Computed values

Ca2AuC6 in No. 164
functional: r²SCAN
enthalpy of formation: -0.25 eV per atom

Rb2Zn6O7 in No. 58
functional: r²SCAN+rVV10
enthalpy of formation: -1.62 eV per atom

K7AgV8Te8O48 in No. 147
functional: r²SCAN
enthalpy of formation: -1.78 eV per atom

BaRuO3 in P21/m
functional: r²SCAN
enthalpy of formation: -2.03 eV per atom

Rh2MnPb in No. 225
functional: r²SCAN
enthalpy of formation: -0.28 eV per atom

Hf6PtC4Cl3 in C2/m
functional: r²SCAN
enthalpy of formation: -1.31 eV per atom

NdPtSb in No. 186
functional: r²SCAN
enthalpy of formation: -1.26 eV per atom

Pt3GeO8 in No. 12
functional: r²SCAN
enthalpy of formation: -0.91 eV per atom

SmYGe2 in Pmn21
functional: GGA-PBEsol
enthalpy of formation: -0.95 eV per atom

LiBe2InTe4 in I-4
functional: HSE06
enthalpy of formation: -0.61 eV per atom

Ra2TaMoO6 in No. 225
functional: r²SCAN+U
enthalpy of formation: -3.01 eV per atom

Pt3AuSb8 in No. 148
functional: r²SCAN+rVV10
enthalpy of formation: -0.40 eV per atom

Ge2Nb2O7 in No. 4
functional: r²SCAN
enthalpy of formation: -2.21 eV per atom

Al3TaMo4O20 in No. 2
functional: r²SCAN+U
enthalpy of formation: -2.28 eV per atom

ordered Cd0.5Zn0.5S in No. 33
functional: r²SCAN+rVV10
enthalpy of formation: -0.88 eV per atom

Sb(SeO3)F3 in No. 12
functional: vdW-DF-cx
enthalpy of formation: -1.53 eV per atom